{"compound": "Cu2ZnF8", "space_group": "P2_1/c, no. 14", "method": "r²SCAN", "rms displacement along one axis at 0 K (Cu) [Å]": 0.043, "rms displacement along one axis at 0 K (Zn) [Å]": 0.045, "rms displacement along one axis at 0 K (F) [Å]": 0.068}
{"compound": "EuSnSbO6", "space_group": "P312, no. 149", "method": "r²SCAN", "rms displacement along one axis at 0 K (Eu) [Å]": 0.033, "rms displacement along one axis at 0 K (Sn) [Å]": 0.031, "rms displacement along one axis at 0 K (Sb) [Å]": 0.030, "rms displacement along one axis at 0 K (O) [Å]": 0.055}